Computed values

Within MACE-MPA-0 (machine-learned potential), AlSc2InO6 (space group Cm, No. 8) is found to have a max. Γ phonon freq. (computed cell) of 686.6 cm^-1.
Al4Ir5W (space group P4/mmm, No. 123) was studied in r2SCAN+D3(BJ)-ATM, where its density of states within about 0.2 eV of the Fermi energy equals 0.205 states/eV per atom.
Within rev-vdW-DF2, a nanosheet of TiHfS2Se2 (space group P2/m, No. 10) (number of layers: 2) is found to have a work function φ of 5.72 eV.
Ru2YCP (space group C2/c, No. 15) was studied in DFT (PBEsol), where its density of states within about 0.4 eV of the Fermi energy equals 0.358 states/eV per atom.
tantalum monoboride (space group Fm-3m, No. 225) was studied in DFT (r2SCAN), where its density of states within about 0.4 eV of the Fermi energy equals 0.187 states/eV per atom.
Within r2SCAN+D3(BJ)-ATM, the (010) surface of InGa3PAs3 (space group P1) (8.1 Å film) is found to have a surface energy of 0.76 J m⁻².
Within DFT (PBEsol), a lead atom occupying a tin lattice site (Pb_{Sn}) in SnZnAsSb (space group Cc, No. 9) (site fraction 1/8) is found to have an energy of substitution of 0.56 eV.
A neutral hydrogen monovacancy (V_{H}) in PdHf2H2 (space group I4/mmm, No. 139) (simulation box of 25 atoms) was studied in v2-sregTM, where its density of states within about 0.4 eV of the Fermi energy equals 0.620 states/eV per atom.
Within PBEsol+DMFT, titanium monosilicide (space group Cmcm, No. 63) is found to have a maximum long-time d-shell magnetic moment in the paramagnetic phase of 0.070 μ_B, a maximum instantaneous local moment of a d shell of 1.641 μ_B and a m*/m_band of 1.143.
The (001) surface of TiPt2Zn2 (space group C2/m) (13.3 Å film) was studied in DFT (PBEsol), where its work function φ equals 4.67 eV.
Ga2IrSr2(010) (space group C2/m, No. 12) (d_slab = 6.5 Å) was studied in HISS (remark: doubtful: it includes the strain energy of another functional's geometry), where its surface energy equals 0.79 J m⁻².
Fe5O8(110) (space group C2/m, No. 12) (d_slab = 4.8 Å) was studied in DFT (r2SCAN), where its largest local spin magnetic moment μ_spin equals 3.919 μ_B.
The (0001) surface of InAu3Sn3 (space group R-3) (11.9 Å film) was studied in DFT (PBEsol), where its density of states within about 0.2 eV of the Fermi energy equals 0.461 states/eV per atom.
Within DFT (r2SCAN), Zn2PdCu3Ca (space group Fmm2, No. 42) is found to have a density of states within about 0.4 eV of the Fermi energy of 0.325 states/eV per atom and a mixing enthalpy with respect to I4/mmm CaCu4Zn2 and I4/mmm CaPd4Zn2 of -30.01 meV per atom.
A neutral Nb-on-Ti antisite (site 1 of 2) in ZrTi4NbN6 (space group P2/m) (24-atom cell, from the pure elements) was studied in MS1 (remark: doubtful: it includes the strain energy of another functional's geometry), where its formation energy E_f equals 1.45 eV.
Sn3Au3Ca(110) (space group P21/m, No. 11) (d_slab = 8.0 Å) was studied in HSE03, where its calculated band-gap energy equals 0.00 eV.
Within hybrid DFT (HSE06), SnAg2MgTe2Se2 (space group Fmm2, No. 42) is found to have a mixing enthalpy with respect to I-42m MgAg2SnTe4 and I-42m MgAg2SnSe4 of 13.26 meV per atom.
InGaAl4Sb6 (space group Pm) was studied in GW (G₀W₀@r2SCAN), where its calculated maximum gap around the Fermi energy equals 1.386 eV and its calculated energy gap between occupied and unoccupied states equals 1.386 eV.
Within DFT (r2SCAN), Zn5TiHf4(110) (space group P4/mmm, No. 123) (d_slab = 4.6 Å) is found to have a work function φ of 4.31 eV.
Pt2V3Nb3(10-10) (space group R32, No. 155) (d_slab = 10.1 Å) was studied in N12, where its work function φ equals 3.78 eV.
A neutral niobium antisite on the tantalum site (Nb_{Ta}) in Nb3Ta2C4 (space group C2/m, No. 12) (27-atom cell, chemical potentials of the pure elements) was studied in PET-OMat-S (machine-learned potential), where its formation energy E_f equals 0.12 eV.
A silicon atom occupying an indium lattice site (Si_{In}) in InZnAg5 (space group P4/mmm, No. 123) (site fraction 1/4) was studied in DFT (r2SCAN), where its cell parameter a equals 4.315 Å, its c-axis lattice parameter equals 6.834 Å, its doped-site bond distance d_avg, averaged over the 12 nearest neighbours equals 2.887 Å and its change in average atomic volume equals -1.331 %.
Zn2Pd8Sb (space group C2/m, No. 12) was studied in DFT (r2SCAN), where its shortest nearest-neighbor distance equals 2.546 Å.
A neutral barium monovacancy (V_{Ba}) (next to 3 Se and 4 Te) in BaTeSe (space group Imm2, No. 44) (36-atom cell, chemical potentials of the pure elements) was studied in DFT (PBEsol) (remark: doubtful: it relaxed to a cell whose proportions differ from the given one's by over 8%), where its formation energy E_f equals 4.79 eV.